O vacancy in the vicinity of the a-InGaZnO4/a-SiO2 interface (model no. 2), interface 2, depth 5.7 Å into a-SiO2, 2 silicon neighbors by HSE06 hybrid DFT (remark: one site in one model; this method missed its lab check) → 29Si isotropic hyperfine interaction at the main spin-bearing atom, charge state +1 -1204.0 MHz
interstitial hydrogen near the interface between Si3N4 and Si(001), interface 1, 0.5 Å deep in Si, 1 bonded N neighbours when charged +1, 1 bonded Si when charged -1 by HSE06 hybrid DFT (remark: one site in one model; the H stays a proton, with its electrons on the stack's own atoms; this method missed its lab check) → 29Si isotropic hyperfine interaction at the main spin-bearing atom, charge state 0 -305.0 MHz
near-interface Ge vacancy in a pseudomorphic Si0.75Ge0.25/Si(001) heterostructure, 4.9 Å deep in Si0.75Ge0.25 from interface 1, site coordinated by 1 Ge and 3 Si by HSE06 hybrid DFT (remark: one site in one model; this method missed its lab check) → 29Si isotropic hyperfine interaction at the main spin-bearing atom, charge state +1 -261.1 MHz
an O vacancy near the interface of SiO2 on Si3N4, 0.2 Å into the amorphous SiO2 from interface 2, at a site bonded to 2 Si by HSE06 hybrid DFT (remark: one site in one model; the defect moves or rebonds away from this site; this method missed its lab check) → 29Si isotropic hyperfine interaction at the main spin-bearing atom, charge state +1 -1336.8 MHz